DFT results

With r²SCAN+rVV10, we obtain for Hf<sub>2</sub>Ba<sub>3</sub>K<sub>2</sub>O<sub>5</sub>ClF<sub>5</sub> [P4mm, #99] a cell volume per atom of 17.2 Å3/atom.
With LAK, we obtain for Mg12Be12Al3Si22P47 [P1] (no spin) a cell volume per atom of 19.1 Å3/atom.